Compound & Symmetry & Functional & Result \\
\hline
Ti$_{4}$MoIr$_{5}$ & No. 123 & r²SCAN & nearest neighbours (Ti–Ir) 2.69 Å; nearest neighbours (Mo–Ir) 2.77 Å \\
V$_{14}$MoAl & No. 65 & r²SCAN & nearest neighbours (V–V) 2.49 Å; nearest neighbours (V–Mo) 2.59 Å; nearest neighbours (V–Al) 2.64 Å \\
C$_{8}$H$_{5}$MnO$_{3}$ & No. 14 & r²SCAN+rVV10 & nearest neighbours (H–C) 1.08 Å; nearest neighbours (C–O) 1.15 Å; nearest neighbours (Mn–C) 1.76 Å \\
ZrNb$_{2}$V$_{9}$ & No. 166 & r²SCAN & nearest neighbours (V–V) 2.44 Å; nearest neighbours (Nb–V) 2.86 Å; nearest neighbours (Zr–V) 3.01 Å \\